First-principles data

Compound; Case; Theory; Remark; Result
solid Mg(C12H27N2Si)2 (C12H27N2Si has SMILES CC(C)(C)[N-][Si](C)(C)CN1CCCCC1); molecular crystal, space group P21/c, 4 formula units per primitive cell; PBE0-D4//rev-vdW-DF2; the same calculation in rev-vdW-DF2 missed its lab check on differences between like compounds; "sublimation energy at 0 K without ZPE 127.7 kJ/mol; sublimation enthalpy at 298 K from the static energy with a −2RT correction 122.7 kJ/mol; D4 dispersion correction to the static sublimation energy 151.5 kJ/mol"
solid Os(C12H13)(C5Me5) (C12H13 has SMILES CC1(C)C=CC=C2C=CC=C[C-]21); molecular crystal, space group P21/c, 4 formula units per primitive cell, hypothetical packing copied from the Ru analogue; r2SCAN+rVV10//rev-vdW-DF2; the same calculation in rev-vdW-DF2 missed its lab check on differences between like compounds; "sublimation energy at 0 K without ZPE 121.2 kJ/mol; sublimation enthalpy at 298 K from the static energy with a −2RT correction 116.2 kJ/mol"
sublimation Mg2(C9H20NSi)4(s) → Mg2(C9H20NSi)4(g) (C9H20NSi has SMILES C[Si](C)(C)[N-]C1CCCCC1); molecular crystal, space group P-1, 1 formula unit per primitive cell; rev-vdW-DF2; "this method missed its lab check on differences between like compounds; this functional's sublimation energies depend on the pseudopotentials"; "sublimation energy at 0 K without ZPE 210.9 kJ/mol; enthalpy of sublimation at 298 K 210.3 kJ/mol; E_coh (relative to isolated molecules at the in-crystal geometry) 221.7 kJ/mol; ΔE_relax (isolated molecule, crystal geometry → optimized geometry) -10.8 kJ/mol"
solid Cr(CH2tBu)4 (CH2tBu has SMILES CC(C)(C)[CH2-]); molecular crystal, space group Pbca, 8 formula units per primitive cell, an ordered model of a disordered crystal; PBE0-D4//rev-vdW-DF2; the same calculation in rev-vdW-DF2 missed its lab check on differences between like compounds; "sublimation energy at 0 K without ZPE 89.6 kJ/mol; sublimation enthalpy at 298 K from the static energy with a −2RT correction 84.6 kJ/mol; D4 dispersion correction to the static sublimation energy 112.6 kJ/mol"
sublimation 1/2 Cu2(C6H6F9O3P)4(O2CCF3)2(s) → CuC14F21H12O8P2(g) (C6H6F9O3P has SMILES FC(F)(F)COP(OCC(F)(F)F)OCC(F)(F)F); molecular crystal, space group P21/c, 2 formula units per primitive cell, an ordered model of a disordered crystal; r2SCAN-D4//rev-vdW-DF2; the same calculation in rev-vdW-DF2 missed its lab check on differences between like compounds; "sublimation energy at 0 K without ZPE 178.3 kJ/mol; enthalpy of sublimation at 298 K 173.2 kJ/mol"
solid Gd(C5Me5)2(C6H8N) (C6H8N has SMILES Cc1ccc(C)[n-]1); molecular crystal, space group P21/c, 4 formula units per primitive cell, hypothetical packing copied from the Y analogue; r2SCAN-D4//rev-vdW-DF2; the same calculation in rev-vdW-DF2 missed its lab check on differences between like compounds; "sublimation energy at 0 K without ZPE 133.2 kJ/mol; sublimation enthalpy at 298 K from the static energy with a −2RT correction 128.2 kJ/mol; D4 dispersion correction to the static sublimation energy 91.5 kJ/mol"
sublimation 1/2 Ga2(C12H27O4Si)2(Me)4(s) → GaC14H33O4Si(g) (C12H27O4Si has SMILES CC(C)(C)O[Si]([O-])(OC(C)(C)C)OC(C)(C)C); molecular crystal, space group Pnn2, 2 formula units per primitive cell, hypothetical packing copied from the Al analogue; PBE0-D4//rev-vdW-DF2; the same calculation in rev-vdW-DF2 missed its lab check on differences between like compounds; "sublimation energy at 0 K without ZPE 150.5 kJ/mol; sublimation enthalpy at 298 K from the static energy with a −2RT correction 145.6 kJ/mol"
the sublimation Ni2(C8H20O4Sb)4(s) → Ni2(C8H20O4Sb)4(g); molecular crystal, space group P-1, 1 formula unit per primitive cell; r2SCAN-D4//rev-vdW-DF2; the same calculation in rev-vdW-DF2 missed its lab check on differences between like compounds; "sublimation energy at 0 K without ZPE 233.6 kJ/mol; sublimation enthalpy at 298 K from the static energy with a −2RT correction 228.6 kJ/mol; D4 dispersion correction to the static sublimation energy 159.1 kJ/mol"
solid Gd(C9H19N2)(C5Me5)2 (C9H19N2 has SMILES CCC(=NC(C)C)[N-]C(C)C); molecular crystal, space group P21/c, 4 formula units per primitive cell, hypothetical packing copied from the Y analogue; PBE0-D4//rev-vdW-DF2; the same calculation in rev-vdW-DF2 missed its lab check on differences between like compounds; "sublimation energy at 0 K without ZPE 121.9 kJ/mol; sublimation enthalpy at 298 K from the static energy with a −2RT correction 116.9 kJ/mol; D4 dispersion correction to the static sublimation energy 145.0 kJ/mol"
solid Os(C9H12)(acac)2 (C9H12 has SMILES C1=CC2CC=CC(C1)C2); molecular crystal, space group P-1, 2 formula units per primitive cell, hypothetical packing copied from the Ru analogue; r2SCAN+rVV10//rev-vdW-DF2; the same calculation in rev-vdW-DF2 missed its lab check on differences between like compounds; "sublimation energy at 0 K without ZPE 143.1 kJ/mol; enthalpy of sublimation at 298 K 137.9 kJ/mol"
the sublimation 1/2 Li2(hmds)2(C5H10O)2(s) → LiC11H28NOSi2(g) (C5H10O has SMILES C1CCOCC1); molecular crystal, space group P21/c, 4 formula units per primitive cell; r2SCAN-D4//rev-vdW-DF2; the same calculation in rev-vdW-DF2 missed its lab check on differences between like compounds; "sublimation energy at 0 K without ZPE 161.8 kJ/mol; sublimation enthalpy at 298 K from the static energy with a −2RT correction 156.9 kJ/mol"
solid Dy(C17H29)2(BH4) (C17H29 has SMILES CC(C)(C)c1cc(C(C)(C)C)[c-](C(C)(C)C)c1); molecular crystal, space group C2/c, 2 formula units per primitive cell; rev-vdW-DF2; "this method missed its lab check on differences between like compounds; this functional's sublimation energies depend on the pseudopotentials"; "sublimation energy at 0 K without ZPE 166.9 kJ/mol; sublimation enthalpy at 298 K from the static energy with a −2RT correction 161.9 kJ/mol; E_coh (relative to isolated molecules at the in-crystal geometry) 173.9 kJ/mol; ΔE_relax (isolated molecule, crystal geometry → optimized geometry) -7.0 kJ/mol"